Simulation summary

| compound | symmetry | case | functional | remark | result |
|---|---|---|---|---|---|
| NiSn | - | (11-20) film, about 14 Å thick, with Al for the outermost Sn | hybrid DFT (HSE06) | doubtful | DOS within ~0.2 eV of E_F 0.307 states/eV per atom |
| Zn3STe2 | Imm2 | (010) surface, 12.4 Å film | DFT (r2SCAN) | - | computed min. direct gap 1.910 eV |
| HfSe5 | Cmcm, #63 | - | BEEF-vdW | - | computed HOMO-LUMO gap 0.000 eV |
| Sn3As2S6 | P-3, #147 | (10-11) surface plane, slab thickness = 4.4 Å | HISS | - | valence band maximum below the vacuum level 5.1 eV |
| LiLuPdGe | F-43m, #216 | Ca_Lu, site fraction 1/8 | DFT (r2SCAN) | - | cell length a 6.418 angstrom; ⟨d_NN⟩ (dopant site, 8-fold coordination) 2.790 angstrom; change in cell volume per atom 0.941 % |
| LaCo2SiP | I4mm, #107 | Se_P, site fraction 1/5 | rMS-RPBEl | doubtful: it includes the strain energy of another functional's geometry | ΔE_sub 0.7 eV |
| TaAlCu4 | F-43m | - | SCAN | - | DOS within ~0.4 eV of E_F 0.672 states/eV per atom |
| Zr3NiCu2Al3 | P31m | Zn substituting for Cu, 1 in 6 | DFT (r2SCAN) | - | cell length a 6.532 angstrom; c 3.981 angstrom; ⟨d_NN⟩ (dopant site, 9-fold coordination) 2.737 angstrom; change in cell volume per atom 0.499 % |
| SrZnF4 | C2/c, #15 | Lu_Sr, site fraction 1/4 | PBEsol+D3 | - | computed maximum gap around the Fermi energy 4.451 eV; computed HOMO-LUMO gap 0.000 eV |
| Rb3BiF6 | R3 | neutral Rb vacancy (site 3 of 3), 30-atom cell | hybrid DFT (HSE06) | - | average outward breathing displacement of the defect's nearest neighbours 0.425 angstrom; max. displacement of host atoms 0.974 angstrom |
| MnCuGa | - | (11-20) film, about 8 Å thick | HISS | doubtful | WF 4.6 eV |
| Hf3Si2 | P4/mbm, #127 | - | DFT (LDA) | - | DOS within ~0.4 eV of E_F 0.674 states/eV per atom |
| TbAl2 | Fd-3m | Sn substituting for Al, 1 in 16 | DFT-PBEsol | - | cell length a 7.816 angstrom; ⟨d_NN⟩ (dopant site, 6-fold coordination) 2.848 angstrom; change in cell volume per atom 1.587 % |
| Mg3Cd3Zn2S8 | P-4, #81 | Li_Mg (site 1 of 2), site fraction 1/6 | DFT (r2SCAN) | - | ΔE_sub 2.2 eV |
| HfZrS2Se2 | P21/m, #11 | two-dimensional structure, 4-layer slab | rVV10 | - | valence band maximum below the vacuum level 6.0 eV |
| Li2PtF6 | P42/mnm, #136 | (1 0 0) surface plane, slab thickness = 9.3 Å | DFT (r2SCAN) | - | CBM depth below vacuum 7.9 eV |